K2La2SiC3O12 (space group Pm, #6), +1.5% (001) biaxial strain / PET-OMat-S (machine-learned potential) / V/N 14.9 A^3/atom
Zn2GeTe3 (space group P3m1) / HSE06@PBE / theoretical lowest direct bandgap 1.734 eV
beta-NaFeO2-type zinc germanium nitride, -3% (001) biaxial strain / DFT-PBEsol / theoretical band gap 1.87 eV [lab value: unstrained ZnGeN2 (Pna21): band gap = 3.2 eV]
LaLu2ScO6 (space group P3m1, #156) / WC / formation enthalpy -3.65 eV atom⁻¹